Calculated properties

Crystal & Symmetry & Functional & Result \\
\hline
Fe2 Ge1 Mn2 Si1 Ti2 & P-4m2, tetragonal & r²SCAN & average QTAIM charge of Ti 1.11 e; average QTAIM charge of Mn 0.06 e; average QTAIM charge of Fe -0.30 e; average QTAIM charge of Ge -0.91 e; average QTAIM charge of Si -0.84 e \\
Ba2 Mg3 Zn1 & R-3m, rhombohedral & r²SCAN & average QTAIM charge of Ba 0.94 e; average QTAIM charge of Mg -0.15 e; average QTAIM charge of Zn -1.44 e \\
Ni6AuZn2 & C2/m & r²SCAN & average QTAIM charge of Ni -0.02 e; average QTAIM charge of Au -0.64 e; average QTAIM charge of Zn 0.38 e \\
BaGeS2 & P21/c & r²SCAN+rVV10 & average QTAIM charge of Ba 1.48 e; average QTAIM charge of Ge 0.74 e; average QTAIM charge of S -1.11 e \\
Ti8CuAg3 & P4/mmm & r²SCAN & average QTAIM charge of Cu -1.20 e; average QTAIM charge of Ag -1.00 e \\
Cs2 Mg2 Sn1 Te4 & C2/m, monoclinic & r²SCAN+rVV10 & average QTAIM charge of Cs 0.77 e; average QTAIM charge of Mg 1.60 e; average QTAIM charge of Sn 0.73 e; average QTAIM charge of Te -1.36 e \\
Ca2ScRh7As3 & I-4m2 & r²SCAN & average QTAIM charge of Ca 1.42 e; average QTAIM charge of Sc 1.64 e; average QTAIM charge of Rh -0.52 e; average QTAIM charge of As -0.29 e \\
Ga1 N1 Sr1 & P4/nmm, tetragonal & r²SCAN & average QTAIM charge of Sr 1.46 e; average QTAIM charge of Ga 0.29 e; average QTAIM charge of N -1.75 e \\